Computed values

compound & space group & method & result \\
\hline
CaMn₅Cl₁₂ & C2/m, No. 12 & r2SCAN+U+rVV10 & field gradient Vzz (Ca) 0.94 ×10²¹ V/m²; field gradient's asymmetry (Ca) 0.00; quadrupole coupling size (Ca) 0.927 MHz; highest NQR line (Ca) 0.199 MHz \\
Ag₆Au₂Sb & Immm, No. 71 & r2SCAN & states at the Fermi level 0.28 per eV per atom \\
Rb₂SrPb₂S₄ & C2/m, No. 12 & r2SCAN+rVV10 & nearest neighbours (Pb–S) 2.61 Å; nearest neighbours (Sr–S) 2.98 Å; nearest neighbours (Rb–S) 3.28 Å \\
TiTaTe₄ & P3̄m1, No. 164 & r2SCAN+rVV10 & mean interband ε2 from 800 to 2500 nm 20 \\
V₅Zn₂C₃ & R3̄m, No. 166 & r2SCAN & elastic constant (C11) 384 GPa; elastic constant (C12) 89.5 GPa; elastic constant (C13) 110 GPa; elastic constant (C33) 297 GPa; elastic constant (C44) 120 GPa; elastic constant (C14) -4.0 GPa \\
Sr₂SnTe₂S₂ & P2₁/m, No. 11 & r2SCAN+rVV10 & electron mass (at 2° from c) 0.11 m_e; electron mass (along b) 1.2 m_e; electron mass (at 2° from the normal to the bc plane) 1.6 m_e \\
FeCoP & Pnma, No. 62 & r2SCAN & shear modulus 107 GPa; Young's modulus 270 GPa; Poisson ratio 0.26; density 7.50 g/cm³; hydrostatic bulk modulus 183 GPa; universal anisotropy index 0.45 \\
V₆NiAs & Pm3̄, No. 200 & r2SCAN & permittivity at 633 nm (ε1) -9.6; permittivity at 633 nm (ε2) 34 \\
LiCdInCl₆ & P3̄1c, No. 163 & r2SCAN & quadrupole coupling size (Cl) 26.1 MHz; highest NQR line (Cl) 14.2 MHz \\
SrRhAl4Si2 & P4/mmm & r2SCAN & shear modulus 59.4 GPa; Young's modulus 148 GPa; Poisson ratio 0.24; density 4.01 g/cm³; hydrostatic bulk modulus 95.4 GPa; universal anisotropy index 0.05 \\
Cs₂Ca₂NpS₆ & C2/m, No. 12 & r2SCAN+rVV10 shifted to the HSE06 gap & calculated onset above band gap 0.14 eV; onset of direct absorption at 10 per μm 2.18 eV; direct absorption at 589 nm 2.5 per μm; efficiency of an ideal solar cell 0.5 μm thick by direct absorption 21.3 % \\
Pd₅Si & C2/m, No. 12 & r2SCAN & nearest neighbours (Pd–Si) 2.41 Å \\
ordered Ta₀.₇₅Nb₀.₂₅VO₅ & Pm, No. 6 & r2SCAN shifted to the HSE06 gap & onset of direct absorption at 1 per μm 3.90 eV; calculated onset above band gap 0.43 eV; onset of direct absorption at 10 per μm 4.20 eV; direct absorption at 589 nm 0.00 per μm; efficiency of an ideal solar cell 0.5 μm thick by direct absorption 0.4 % \\
FrYHgSe₃ & Cmcm, No. 63 & r2SCAN+rVV10 & energy above hull 0.0 meV/atom; density 6.57 g/cm³; formation energy with spin-orbit coupling -1.453 eV/atom \\
ZrRh₄Zn₂Al & P4/mmm, No. 123 & r2SCAN & interband ε2 (3 eV) 17; interband ε2 (5 eV) 9.3 \\
Ti2Fe5GaB2 & P4/mbm & r2SCAN & plasma frequency 3.05 eV; rms Fermi velocity 2.50 ×10⁵ m/s; resistivity times mean free path 16.0 ×10⁻¹⁶ Ω m²; lowest plasma frequency 2.03 eV; highest plasma frequency 4.43 eV; resistivity times mean free path along best axis 8.97 ×10⁻¹⁶ Ω m² \\